1. Zr2AlN MAX phase: r²SCAN CIELAB lightness L* 77, CIE 1976 a* coordinate -4, yellowness (b*) -4, metric chroma C*ab 5